{"compound": "Hf0.5Zr0.5O2 in the tetragonal P42/nmc phase with 6.25% titanium substitution on the cation sublattice", "system": "epitaxially strained to the (111) plane of the polar phase at 0% biaxial strain, in its own lowest-energy orientation, single Hf15Zr15Ti2O64 SQS", "method": "DFT-r2SCAN", "remark": "not checked against measurements", "smallest pseudocubic lattice constant [Å]": 5.077, "intermediate pseudocubic lattice parameter [Å]": 5.094, "largest of the three pseudocubic cell lengths [Å]": 5.235}
{"compound": "tetragonal ZrO2 (P42/nmc) whose cation sites are 6.25% La and 3.12% Ge and whose O sites are 1.56% vacant for charge compensation", "system": "zero pressure, one Zr29La2GeO63 SQS", "method": "DFT-HSE06", "remark": "not checked against measurements; the tetragonal cell is distorted, and is tetragonal only on average", "smallest pseudocubic lattice constant [Å]": 5.114, "intermediate pseudocubic lattice parameter [Å]": 5.125, "largest of the three pseudocubic cell lengths [Å]": 5.205}